crystal  symmetry  case  functional  remark  γ_surf [J m⁻²]  lab value
C40 niobium disilicide  -  (0001)-oriented surface, 6.6 Å film  r2SCAN  doubtful: it includes the strain energy of another functional's geometry  2.37  -
beta-tritin tetranitride  -  (0001)-oriented surface, 6.9 Å film  PET-OMat-S (machine-learned potential)  -  1.48  -
zinc metatitanate (ZnTiO3)  Pna2_1  (010)-oriented surface, 10.2 Å film  PBE+U  doubtful: it includes the strain energy of another functional's geometry  1.18  -
AuAg  P-6m2  (11-20) surface, 7.2 Å film  EAM (force field)  -  1.13  -
β-trisilicon tetranitride  -  (0001)-oriented surface, 5.8 Å film  LDA  doubtful: it includes the strain energy of another functional's geometry  3.13  Si3N4 (phase not stated): mean surface energy = 1.8 J/m² (clean powder surface)
rock-salt potassium fluoride  -  (001)-oriented surface, 13.5 Å film  TPSS  doubtful: it includes the strain energy of another functional's geometry  0.15  -
ordered Zr0.5Ti0.5O2  I-4m2  (100)-oriented surface, 7.8 Å film  PBEsol  doubtful: it includes the strain energy of another functional's geometry  0.69  -
TaSiC2  P6_3mc  (11-20)-oriented surface, 8.0 Å film  SevenNet-l3i5 (machine-learned potential)  -  1.67  -
ordered ZnSe0.2Te0.8  R3m  (11-20)-oriented surface, 4.2 Å film  PBEsol  -  0.27  -
YSc2In2N5  Immm  (010)-oriented surface, 9.3 Å film  PET-OMAD-S (machine-learned potential)  -  0.96  -
rock-salt hafnium(III) nitride  Fm-3m  (001)-oriented surface, 9.1 Å film  r2SCAN+SOC  doubtful: it includes the strain energy of another functional's geometry  1.72  -
TaWMo  Amm2  (010)-oriented surface, 9.0 Å film  EAM (force field)  -  2.25  -
TiVW2N2  Imm2  (100) surface, 4.2 Å film  PBE  -  1.82  -
Pt3Cu  Pmmm  (110)-oriented surface, 4.5 Å film  PBE  -  1.47  -
titanium(III) nitride (TiN)  -  (001)-oriented surface, 4.2 Å film  LDA  -  1.85  -
zinc telluride (ZnTe)  -  (110)-oriented surface, 12.9 Å film  PBEsol  -  0.34  surface energy = 0.56 J/m² ((110) face, fracture energy, fracture experiments)